Compound, Space group, Functional, Remark, Enthalpy of mixing ΔH_mix from the Imma end members Sr3SiO and Sr3SiS [meV/atom]
Sr6Si2SO, C2/m, PBEsol, doubtful: the cell and its end members may not have kept one structure, 25.61